Task: estimate the r2SCAN result for monoclinic As1 Sc3 Te1 (100) (P2₁/m) (12.8 Å slab).
Answer: ⟨d_NN⟩ 2.777 Å, slab thickness between the outermost nuclei 11.86 Å and min. internuclear distance 2.674 Å

Q: What does r2SCAN give for monoclinic Mg5 O6 V1 (010) (C2/m) (13.4 Å slab)?
A: The ⟨d_NN⟩ is 2.056 Å, the slab thickness between the outermost nuclei is 11.85 Å and the min. internuclear distance is 1.961 Å.

Task: estimate the r2SCAN result for tetragonal Ga1 Ni1 V1 (110) (I4mm) (7.5 Å slab).
Answer: ⟨d_NN⟩ 2.395 Å, slab thickness between the outermost nuclei 6.124 Å and min. internuclear distance 2.343 Å

Task: estimate the r2SCAN result for hexagonal Ga3 Ge2 Ru1 Y3 (101̄0) (P6̄2m) (17.9 Å slab).
Answer: ⟨d_NN⟩ 2.721 Å, slab thickness between the outermost nuclei 16.70 Å and min. internuclear distance 2.601 Å